Calculated properties

triclinic Ta8MnMo intermetallic [No. 2] by PBEsol => bulk elastic modulus 220 GPa
orthorhombic Mg2Al3In3 intermetallic [No. 21] by HSE12 => bulk elastic modulus 52 GPa
orthorhombic scandium bismuth telluride Sc4Bi3Te [No. 65] by PBEsol => bulk elastic modulus 66 GPa
tetragonal Pd2AlGa intermetallic [No. 123] by HSE12 => bulk elastic modulus 165 GPa
rhombohedral cesium yttrium indium bromide CsYIn2Br6 [No. 146] by PET-OMat-S (machine-learned potential) => bulk elastic modulus 11 GPa
Ag2LaYSe4 [P2/m] by MACE-MPA-0 (machine-learned potential) => bulk elastic modulus 50 GPa
orthorhombic ZrIrPtNi intermetallic [No. 47] by HSE06 (remark: doubtful: the cells may be in different spin or electronic states, so their differences needn't come from the stated change) => bulk elastic modulus 216 GPa
trigonal ZrPtSe3Te [No. 156] by rVV10 => bulk elastic modulus 39 GPa
orthorhombic gallium aluminum arsenide Ga2Al3As5 [No. 44] by PET-OMAD-S (machine-learned potential) => bulk elastic modulus 66 GPa
ZrHf2S2Se4 [P3m1] by PET-OMat-S+D3(BJ) (machine-learned potential) => bulk elastic modulus 41 GPa
rhombohedral PtAl4 intermetallic [No. 166] by PET-OMat-S (machine-learned potential) => bulk elastic modulus 96 GPa
rhombohedral Rb3WO3F3 [No. 146] by PET-MAD-S 1.6 (machine-learned potential) => bulk elastic modulus 36 GPa
monoclinic HgCd2STe2 [No. 8] by PBEsol => bulk elastic modulus 47 GPa
monoclinic Ag2Pd2Ni intermetallic [No. 10] by SevenNet-0 (machine-learned potential) => bulk elastic modulus 128 GPa
SiGe3S6Se2 [P1] by PET-MAD-S 1.6+D3(BJ) (machine-learned potential) (remark: doubtful: it relaxed to a cell whose proportions differ from the given one's by over 8%) => bulk elastic modulus 14 GPa
tetragonal MgLaPd2Al intermetallic [No. 119] by PET-OMat-S (machine-learned potential) => bulk elastic modulus 80 GPa
cubic magnesium zinc selenide MgZn3Se4 [No. 215] by PBEsol => bulk elastic modulus 61 GPa
cubic magnesium zinc germanide MgZnGe [No. 216] by GAM => bulk elastic modulus 41 GPa
tetragonal ZrNbIn intermetallic [No. 107] by PET-OMat-S (machine-learned potential) (remark: doubtful: the cell is unstable against strain in DFT) => bulk elastic modulus 108 GPa
rhombohedral LaZnGa2 intermetallic [No. 166] by PET-OMAD-S (machine-learned potential) => bulk elastic modulus 67 GPa
tetragonal ZrTiRu intermetallic [No. 107] by PBEsol => bulk elastic modulus 162 GPa
Ba2La2Ag2SeS5 [Cm] by PBEsol => bulk elastic modulus 53 GPa
CsBrCl2 [R-3m] by r2SCAN => bulk elastic modulus 13 GPa
tetragonal InMg5 intermetallic [No. 123] by PBEsol => bulk elastic modulus 39 GPa